Calculated properties

bare (111) face of copper, bis(ethylcyclopentadienyl)ruthenium adsorbed on a full inhibitor layer of iodoethane (bound by EtI → C2H5* + I*; 2.7 per nm²), less one molecule per cell,, surface cell area 1.48 nm² by r2SCAN+rVV10 -> shortest C–Cu distance between the molecule and the surface (C in the molecule, Cu in the surface) 2.59 angstrom, Δz of the precursor's Ru from the undisturbed layer's top heavy atom, positive above it 1.9 angstrom, Bader charge of the adsorbate 0.01 e